Computed values

the gas-phase dissociative ionization e⁻ + ZnMe(OMe) → ZnMe⁺ + OCH3 + 2 e⁻ | ωB97M-V//ωB97X-D3(BJ) (remark: not checked against measurements) | thermochemical reaction threshold ΔE(0 K): 10.92 eV
interstitial Al in fluorinated silica glass (SiOF) containing 7% F, energetically preferred site of each cell, arithmetic mean over cells | PBEsol on r²SCAN geometries (remark: not checked against measurements; the glass is a bond-switching model) | E(1+/3+) - E_VBM: 1.47 eV | E(0/1+) - E_VBM: 3.89 eV